Simulation summary

- amorphous oxide with a metal composition of In:Ga:Zn = 1:3:2, O atom (bonded to 2 Ga and 1 Zn; 1.67 Å from the defect) at interstitial H (charge +1; as a hydroxyl; nearest metals Zn at 2.3 Å, Ga at 2.3 Å, Zn at 2.8 Å, Ga at 2.9 Å and Ga at 3.0 Å): HSE06 on r2SCAN geometries (remark: such values missed their lab check; a learned potential made the glass; includes a lasting rearrangement of the glass) electric quadrupole coupling constant C_Q of the O-17 nucleus 4.05 MHz
- amorphous In-Ga oxide (In:Ga = 1:2), O atom (bonded to 1 In and 2 Ga at 1.87 to 2.11 Å), defect-free, quenched sample 3: r2SCAN with semicore states (remark: such values missed their lab check; a learned potential made the glass) electric quadrupole coupling constant C_Q of the O-17 nucleus 6.11 MHz
- amorphous In-Zn-O with In:Zn = 2:1, O atom (bonded to 3 In and 1 Zn at 2.00 to 2.32 Å), non-defective cell, melt-quench realization 7: r2SCAN with semicore states (remark: such values missed their lab check; a learned potential made the glass) electric quadrupole coupling constant C_Q of the O-17 nucleus -3.00 MHz
- amorphous In-Ga-O with In:Ga = 1:1, O atom (bonded to 1 In and 2 Ga; 2.82 Å from the defect) at an O vacancy with one H 2.1 Å away (charge -1; as H on metal; the missing O was bonded to 3 Ga; the metals nearest to the vacant site are Ga at 1.7 Å, In at 1.7 Å, Ga at 2.7 Å, Ga at 3.3 Å and Ga at 3.4 Å): r2SCAN meta-GGA (remark: such values missed their lab check; a learned potential made the glass; metals trap two of the electrons, and in HSE06 such forms are almost never as stable as charge +1; includes a lasting rearrangement of the glass) electric quadrupole coupling constant C_Q of the O-17 nucleus 5.63 MHz, ηQ 0.48
- amorphous Ga-Zn-O with Ga:Zn = 1:1, O atom (bonded to 4 Zn; 3.37 Å from the defect) at an O vacancy holding one H (charge +1; as H on metal; the missing O was bonded to 1 Ga and 3 Zn; nearest metals Zn at 1.9 Å, Zn at 1.9 Å, Ga at 2.0 Å, Zn at 2.4 Å and Zn at 3.7 Å): HSE06 on r2SCAN geometries (remark: such values missed their lab check; a learned potential made the glass) electric quadrupole coupling constant C_Q of the O-17 nucleus -2.61 MHz
- amorphous Ga-Zn-O with Ga:Zn = 1:5, O atom (bonded to 4 Zn at 1.90 to 2.06 Å), non-defective cell, melt-quench realization 5: r2SCAN with semicore states (remark: such values missed their lab check; a learned potential made the glass) electric quadrupole coupling constant C_Q of the O-17 nucleus 2.95 MHz
- amorphous oxide with a metal composition of In:Ga:Zn = 1:3:6, O atom (bonded to 4 Zn at 1.97 to 2.07 Å), non-defective cell, melt-quench realization 7: LAK on r2SCAN geometries (remark: such values missed their lab check; a learned potential made the glass) electric quadrupole coupling constant C_Q of the O-17 nucleus 1.88 MHz
- Ga2O3 (amorphous), O atom (bonded to 3 Ga; 3.12 Å from the defect) (the higher in coupling of 2 such) at an O vacancy (charge +2; the missing O was bonded to 3 Ga; nearest metals Ga at 1.7 Å, Ga at 2.0 Å, Ga at 2.8 Å, Ga at 3.3 Å and Ga at 3.3 Å): r2SCAN meta-GGA (remark: such values missed their lab check; a learned potential made the glass; includes a lasting rearrangement of the glass) electric quadrupole coupling constant C_Q of the O-17 nucleus 6.27 MHz, ηQ 0.21
- a-InGaZnO4 obtained at a quenching rate of 270 K ps⁻¹, O atom (bonded to 1 In, 1 Ga and 2 Zn; 2.62 Å from the defect) at an O vacancy with one H 4.0 Å away (charge +1; as H on metal; the missing O was bonded to 1 In and 2 Zn; the metals nearest to the vacant site are Zn at 1.8 Å, In at 2.2 Å, Zn at 2.3 Å, In at 2.8 Å and Ga at 3.1 Å): r2SCAN meta-GGA (remark: such values missed their lab check; a learned potential made the glass; includes a lasting rearrangement of the glass; the sign means little, as η is near 1) electric quadrupole coupling constant C_Q of the O-17 nucleus -3.24 MHz, ηQ 0.94
- amorphous In-Ga-Zn oxide (In:Ga:Zn = 1:4:1), O atom (bonded to 1 In, 1 Ga and 1 Zn; 2.77 Å from the defect) at an O vacancy holding one H (charge -1; as H on metal; the missing O was bonded to 2 Ga and 1 Zn; nearest metals Zn at 1.6 Å, Ga at 1.7 Å, Ga at 1.9 Å, Ga at 3.2 Å and Ga at 3.2 Å): r2SCAN meta-GGA (remark: such values missed their lab check; a learned potential made the glass; metals trap two of the electrons, and in HSE06 such forms are almost never as stable as charge +1) electric quadrupole coupling constant C_Q of the O-17 nucleus 5.77 MHz, ηQ 0.21
- amorphous Ga-Zn oxide (Ga:Zn = 5:1), O atom (bonded to 2 Ga and 1 Zn; 3.78 Å from the defect) at an O vacancy (charge 0; the missing O was bonded to 2 Ga and 1 Zn; nearest metals Ga at 1.3 Å, Zn at 1.8 Å, Ga at 2.4 Å, Ga at 2.9 Å and Zn at 3.5 Å): r2SCAN meta-GGA (remark: such values missed their lab check; a learned potential made the glass) electric quadrupole coupling constant C_Q of the O-17 nucleus 5.22 MHz, ηQ 0.37
- amorphous oxide with a metal composition of In:Ga:Zn = 2:1:2, O atom (bonded to 1 In, 1 Ga and 2 Zn; 2.91 Å from the defect) at interstitial H (charge -1; as H on metal; nearest metals In at 1.8 Å, Zn at 1.9 Å, Ga at 2.7 Å, Zn at 2.8 Å and In at 3.6 Å): r2SCAN meta-GGA (remark: such values missed their lab check; a learned potential made the glass; usually not the lowest form at this charge; includes a lasting rearrangement of the glass) electric quadrupole coupling constant C_Q of the O-17 nucleus -2.98 MHz, ηQ 0.35
- amorphous In-Ga-Zn oxide (In:Ga:Zn = 10:1:1), O atom (bonded to 4 In; 2.75 Å from the defect) at an O vacancy (charge 0; the missing O was bonded to 4 In; nearest metals In at 1.8 Å, In at 2.0 Å, In at 2.4 Å, In at 2.7 Å and In at 3.9 Å): HSE06 on r2SCAN geometries (remark: such values missed their lab check; a learned potential made the glass) electric quadrupole coupling constant C_Q of the O-17 nucleus 3.82 MHz
- amorphous In-Ga-Zn oxide (In:Ga:Zn = 3:1:1), O atom (neighbours Ga at 1.98 Å (which has 4 O), In at 2.05 Å (4 O), In at 2.06 Å (5 O), Zn at 2.11 Å (4 O); 1.87 Å from the defect) at an O vacancy (charge +2; the missing O was bonded to 3 In and 1 Zn; nearest metals Zn at 2.1 Å, In at 2.3 Å, In at 2.4 Å, In at 2.6 Å and Ga at 3.8 Å): LAK on r2SCAN geometries (remark: such values missed their lab check; a learned potential made the glass) electric quadrupole coupling constant C_Q of the O-17 nucleus -2.01 MHz, ηQ 0.46
- amorphous oxide with a metal composition of In:Ga:Zn = 1:1:2, O atom (bonded to 1 In, 1 Ga and 1 Zn; 2.74 Å from the defect) at an O vacancy holding two H (charge 0; as two H on metals; the missing O was bonded to 1 Ga and 2 Zn; nearest metals Ga at 1.9 Å, Zn at 1.9 Å, Zn at 2.1 Å, Zn at 3.1 Å and Ga at 3.3 Å): r2SCAN meta-GGA (remark: such values missed their lab check; a learned potential made the glass) electric quadrupole coupling constant C_Q of the O-17 nucleus 5.68 MHz, ηQ 0.82
- amorphous oxide with a metal composition of In:Ga:Zn = 2:1:3, O atom (bonded to 2 In and 2 Zn; 2.66 Å from the defect) at an O vacancy holding two H (charge 0; as two H on metals; the missing O was bonded to 3 In and 1 Zn; nearest metals In at 2.0 Å, Zn at 2.3 Å, In at 2.5 Å, In at 2.5 Å and Zn at 2.6 Å): LAK on r2SCAN geometries (remark: such values missed their lab check; a learned potential made the glass) electric quadrupole coupling constant C_Q of the O-17 nucleus 1.24 MHz
- amorphous In-Ga-O with In:Ga = 2:1, O atom (of a hydroxyl; neighbours Ga at 2.18 Å (which has 6 O), In at 2.22 Å (5 O), In at 2.45 Å (6 O); H at 0.967 Å; 0.97 Å from the defect) at an O vacancy holding two H (charge +2; as one H on metal and a hydroxyl; the missing O was bonded to 2 In and 1 Ga; nearest metals Ga at 1.9 Å, In at 2.2 Å, In at 2.2 Å, In at 3.4 Å and In at 3.7 Å): HSE06 on r2SCAN geometries (remark: such values missed their lab check; a learned potential made the glass) electric quadrupole coupling constant C_Q of the O-17 nucleus -6.47 MHz, ηQ 0.52
- amorphous oxide with a metal composition of In:Ga:Zn = 3:1:2, O atom (bonded to 2 In, 1 Ga and 1 Zn; 3.45 Å from the defect) at interstitial H (charge +1; as a hydroxyl; nearest metals In at 2.5 Å, Ga at 2.5 Å, In at 2.6 Å, In at 2.7 Å and Zn at 2.8 Å): LAK on r2SCAN geometries (remark: such values missed their lab check; a learned potential made the glass) electric quadrupole coupling constant C_Q of the O-17 nucleus -2.63 MHz
- amorphous In-Ga-Zn oxide (In:Ga:Zn = 1:1:4), O atom (bonded to 2 In and 1 Zn at 1.86 to 2.10 Å), defect-free, quenched sample 6: LAK on r2SCAN geometries (remark: such values missed their lab check; a learned potential made the glass) electric quadrupole coupling constant C_Q of the O-17 nucleus 4.81 MHz
- amorphous Ga-Zn-O with Ga:Zn = 2:1, O atom (bonded to 2 Ga and 2 Zn; to 1 Ga and 2 Zn without the defect; 3.99 Å from the defect) at interstitial H (charge +1; as a hydroxyl; nearest metals Ga at 2.5 Å, Zn at 2.6 Å, Ga at 3.2 Å, Zn at 3.3 Å and Ga at 3.3 Å): HSE06 on r2SCAN geometries (remark: such values missed their lab check; a learned potential made the glass; includes a lasting rearrangement of the glass) electric quadrupole coupling constant C_Q of the O-17 nucleus 3.20 MHz
- amorphous Ga-Zn oxide (Ga:Zn = 1:2), O atom (bonded to 1 Ga and 2 Zn; 2.87 Å from the defect) at an O vacancy holding two H (charge 0; as two H on metals; the missing O was bonded to 2 Ga and 1 Zn; nearest metals Zn at 1.7 Å, Ga at 2.3 Å, Ga at 2.3 Å, Zn at 3.4 Å and Ga at 3.4 Å): LAK on r2SCAN geometries (remark: such values missed their lab check; a learned potential made the glass) electric quadrupole coupling constant C_Q of the O-17 nucleus 5.06 MHz
- amorphous In-Ga-O with In:Ga = 3:1, O atom (neighbours Ga at 1.85 Å (which has 4 O), In at 2.14 Å (5 O), In at 2.18 Å (5 O); 2.61 Å from the defect) at an O vacancy (charge 0; the missing O was bonded to 3 In and 1 Ga; nearest metals In at 1.5 Å, In at 2.4 Å, Ga at 2.5 Å, In at 2.6 Å and In at 2.8 Å): r2SCAN meta-GGA (remark: such values missed their lab check; a learned potential made the glass; it may ionize in a larger cell; includes a lasting rearrangement of the glass) electric quadrupole coupling constant C_Q of the O-17 nucleus 4.96 MHz, ηQ 0.39
- amorphous oxide with a metal composition of In:Ga:Zn = 1:2:1, O atom (bonded to 3 In; 3.08 Å from the defect) at an O vacancy (charge 0; the missing O was bonded to 2 In, 1 Ga and 1 Zn; nearest metals Zn at 1.7 Å, In at 2.1 Å, In at 2.1 Å, Ga at 2.5 Å and In at 3.3 Å): HSE06 on r2SCAN geometries (remark: such values missed their lab check; a learned potential made the glass) electric quadrupole coupling constant C_Q of the O-17 nucleus 5.45 MHz
- amorphous In-Zn-O with In:Zn = 1:1, O atom (bonded to 3 In and 2 Zn at 2.06 to 2.31 Å), non-defective cell, melt-quench realization 6: LAK on r2SCAN geometries (remark: such values missed their lab check; a learned potential made the glass) electric quadrupole coupling constant C_Q of the O-17 nucleus -0.48 MHz